Task: estimate the HSE06 hybrid DFT result for an interstitial O atom close to the interface between SiO2 and 4H-SiC(11-20) (0.6 Å into the amorphous SiO2 from interface 1, bonded to 2 Si at charge +2, bonded to 2 Si at charge -2) (remark: one site in one model; a metastable level; its rebonding leaves an atom further out short of a bond; the defect moves or rebonds away from this site; its depth differs with its charge; this method missed its lab check).
Answer: E(0/-1) − E_V in terms of the 4H-SiC valence band edge 2.87 eV, depth of the 0/-1 charge transition level below the conduction band edge of 4H-SiC 0.26 eV, 0/-1 CTL referenced to the VBM of amorphous SiO2 5.27 eV and E_CBM(a-SiO2) − ε(0/-1) 2.20 eV